Calculated properties

With HSE03, we obtain for an atomically thin sheet of Ge2PBr an electron affinity (EA) of 4.07 eV.
Calculations on Pt8Ge3Si5 (space group Pm) with DFT (PBEsol) yield a density of states N(E) averaged over approximately EF ± 0.4 eV of 0.254 states/eV per atom.